{"formula": "pentatitanium trisilicide (Ti₅Si₃)", "sg": "#193", "case": "(101̄1) surface, outer planes as cut: TiSi/Ti/Si/Ti2 at depths of 0.0/0.3/0.4/1.0 Å", "xc": "rev-vdW-DF2", "remark": "not checked against measurements", "electron work function [eV]": 4.2, "experimental value": "Ti5Si3 (P63/mcm): work function = 3.71 eV"}
{"formula": "vanadium trialuminide (VAl₃)", "sg": "#139", "case": "(213) surface, outer planes as cut: Al/V/Al/Al at depths of 0.0/0.4/0.7/1.1 Å, axes: 3.8 × 3.8 × 8.3 Å", "xc": "RPBE//rev-vdW-DF2", "remark": "not checked against measurements", "electron work function [eV]": 4.1}